## PtAgCu3(11-20) surface (R3m), film 4.1 angstroms in thickness
GGA-PBE results
avg. NN distance r_NN: 2.530 Å
distance between the top and bottom atomic planes of the slab: 3.014 Å
min. internuclear distance: 2.382 Å

## tantalum arsenide(100) surface (I41md), film 5.1 angstroms in thickness
LDA results
avg. NN distance r_NN: 2.540 Å
distance between the top and bottom atomic planes of the slab: 3.736 Å
min. internuclear distance: 2.428 Å

## ZrNi4As2(001) surface (P42/mnm), film 9.3 angstroms in thickness
GGA-PBEsol results
avg. NN distance r_NN: 2.374 Å
distance between the top and bottom atomic planes of the slab: 7.764 Å
min. internuclear distance: 2.275 Å

## Cd3SeTe2(11-20) surface (P3m1), film 9.2 angstroms in thickness
GGA-PBE results
avg. NN distance r_NN: 2.730 Å
distance between the top and bottom atomic planes of the slab: 7.588 Å
min. internuclear distance: 2.624 Å

## zirconium titanate(010) surface (Pc), film 5.0 angstroms in thickness
GGA-PBEsol results
avg. NN distance r_NN: 1.902 Å
distance between the top and bottom atomic planes of the slab: 4.162 Å
min. internuclear distance: 1.821 Å

## platinum digermanide(001) surface (Pnnm), film 4.4 angstroms in thickness
GGA-PBEsol results
avg. NN distance r_NN: 2.462 Å
distance between the top and bottom atomic planes of the slab: 2.980 Å
min. internuclear distance: 2.442 Å

## orthorhombic chromium monoboride(001) surface, film 4.3 angstroms in thickness
GGA-PBEsol results
avg. NN distance r_NN: 1.919 Å
distance between the top and bottom atomic planes of the slab: 2.893 Å
min. internuclear distance: 1.742 Å

## HgZnSeTe(11-20) surface (R3m), film 4.3 angstroms in thickness
r²SCAN results
avg. NN distance r_NN: 2.491 Å
distance between the top and bottom atomic planes of the slab: 2.632 Å
min. internuclear distance: 2.396 Å

## InAlAs2(11-20) surface (P3m1), film 6.2 angstroms in thickness
r²SCAN results
avg. NN distance r_NN: 2.485 Å
distance between the top and bottom atomic planes of the slab: 4.762 Å
min. internuclear distance: 2.415 Å

## orthorhombic PtSi (Pnma), (010) surface, 7.2 Å film
GGA-PBEsol results
avg. NN distance r_NN: 2.377 Å
distance between the top and bottom atomic planes of the slab: 5.384 Å
min. internuclear distance: 2.349 Å

## SnPt2S2Se4 (C2), two-dimensional structure, number of layers: 2
r2SCAN+D3(BJ) results
avg. NN distance r_NN: 2.465 Å
thickness between the outermost atoms: 8.806 Å
average interlayer distance d: 5.921 Å

## InGaAs2 (P3m1), (11-20) surface, 6.3 Å film
GGA-PBE results
avg. NN distance r_NN: 2.522 Å
distance between the top and bottom atomic planes of the slab: 4.816 Å
min. internuclear distance: 2.446 Å